Computed values

Q: What does hybrid DFT (HSE06) give for PbSrTeO₆ (P312, no. 149)?
A: The mean electron mass is 0.43 m_e.

Q: What does AM05 give for KHI₂ (R-3m, no. 166)?
A: The mean electron mass is 0.48 m_e.

Task: estimate the DFT (r2SCAN) result for Sr₂GeO₄ (P2₁/c, no. 14).
Answer: mean electron mass 0.40 m_e

Task: estimate the r²SCAN+D3(BJ) result for Sn₂ZrHf₂S₁₀ (P-3m1, no. 164).
Answer: mean electron mass 0.75 m_e

Q: What does DFT-PBEsol give for KBeP (P63/mmc)?
A: The mean electron mass is 0.42 m_e.

Task: estimate the HSE06+D3(BJ) result for NaCuBi2O2S2 (P-4m2).
Answer: mean electron mass 0.31 m_e

Task: estimate the rMS-RPBEl result for C10H6B2F4N4 (C2/m) (at 2 GPa).
Answer: mean electron mass 3.38 m_e

Q: What does BEEF-vdW give for SnIn₄S₄ (Pa-3, no. 205)?
A: The mean electron mass is 0.16 m_e.

Q: What does hybrid DFT (HSE06) give for GaBr2 (C2/m)?
A: The mean electron mass is 0.39 m_e.

Task: estimate the DFT (LDA) result for In2CaF4 (I4/mmm).
Answer: mean electron mass 0.32 m_e

Q: What does PBEsol+D3(BJ) give for In2O3 (C2/m) (at 15 GPa)?
A: The mean electron mass is 0.15 m_e.
In the lab, In2O3 (Ia-3) at ambient pressure shows an electron mass of 0.3 m_e (density-of-states).

Task: estimate the DFT-PBEsol result for zircon VGdO₄ (-1.5% biaxial strain in the (100) plane).
Answer: mean electron mass 1.01 m_e

Task: estimate the r²SCAN+D3(BJ) result for BiSBr (Pnma) (on the lattice of BiSI).
Answer: mean electron mass 0.47 m_e

Q: What does DFT-PBEsol give for low cristobalite (SiO₂) (+2.25% shear strain between [001] and [100])?
A: The mean electron mass is 0.55 m_e.
In the lab, SiO2 (amorphous) shows an electron mass of 0.5 m_e (film, tunnelling effective mass, thermally grown thin oxide, Fowler-Nordheim tunnelling).

Task: estimate the r²SCAN+D3(BJ) result for GaSnO3 (P-31m) (on the lattice of AlSnO3).
Answer: mean electron mass 0.30 m_e

Q: What does DFT-PBEsol give for chalcopyrite AlAgTe₂ (+3% biaxial strain in the (100) plane)?
A: The mean electron mass is 0.10 m_e.

Task: estimate the SCAN result for Bi₂Ba₅OSe (P4/mmm, no. 123).
Answer: mean electron mass 0.22 m_e

Task: estimate the DFT-PBEsol result for W₂ZnLa₂Pb₂O₁₂ (R-3, no. 148) (remark: doubtful).
Answer: mean electron mass 2.76 m_e

Q: What does DFT (LDA) give for InS (P6₃/mmc, no. 194) (at 8 GPa)?
A: The mean electron mass is 0.38 m_e.
Experimentally, InS (orthorhombic, Pnnm) at ambient pressure has an electron mass of 0.4 m_e.

Task: estimate the DFT-PBEsol result for RbAsS3 (Immm) (on the lattice of CsAsS3).
Answer: mean electron mass 0.99 m_e

Task: estimate the DFT-PBEsol result for Sc2NbVO8 (Amm2).
Answer: mean electron mass 1.35 m_e

Task: estimate the DFT-PBEsol result for ZrAl₂BaO₆ (P2₁/c, no. 14) (at 10 GPa) (remark: doubtful: two programs disagree under PBEsol).
Answer: mean electron mass 0.80 m_e

Q: What does DFT-PBEsol give for SnTl₂H₅F (I4mm, no. 107)?
A: The mean electron mass is 0.41 m_e.

Q: What does mBJ give for Tl₃TeO₃F₃ (R3, no. 146)?
A: The mean electron mass is 0.77 m_e.

Q: What does DFT (r2SCAN) give for Rh₃CoSb₄P₄ (P1, no. 1) (on the lattice of CoRh3As4P4)?
A: The mean electron mass is 0.78 m_e.

Q: What does AK13 give for PbHgTe₂ (P-4m2, no. 115)?
A: The mean electron mass is 0.29 m_e.

Q: What does DFT (r2SCAN) give for ZnHg₂PbTe₄ (R3m, no. 160)?
A: The mean electron mass is 0.11 m_e.

Task: estimate the DFT-PBEsol result for Cs2Rb2AgAuP2 (C2) (+3.6% shear strain between [010] and [100]) (remark: doubtful).
Answer: mean electron mass 0.43 m_e

Task: estimate the GLLB-SC result for Na4CdAs2 (R-3m) (+2.4% biaxial strain in the (0001) plane).
Answer: mean electron mass 0.21 m_e

Task: estimate the r²SCAN+rVV10 result for BaCaMnO4 (I4mm) (+1% uniaxial strain along [001]) (remark: doubtful).
Answer: mean electron mass 0.41 m_e

Task: estimate the DFT (r2SCAN) result for NbBi₂RbSe₆ (C2/m, no. 12).
Answer: mean electron mass 0.66 m_e

Q: What does rVV10 give for C₇H₈O₂Se (P-1, no. 2)?
A: The mean electron mass is 2.27 m_e.